Task: estimate the r2SCAN+rVV10 result for orthorhombic InCaSrN in Pmmn.
Answer: solar absorptance αs (flat surface) 53 %, plasmonic FOM (−Re ε/Im ε) at 1064 nm 0.17, optical reflectivity at a wavelength of 1064 nm 50 %, light transmittance τv of a layer of thickness 10 nm under daylight illumination 40 %, reflectance contrast between polarisations at 1064 nm 55 points and intermediate principal plasma energy normalized to the largest 0.60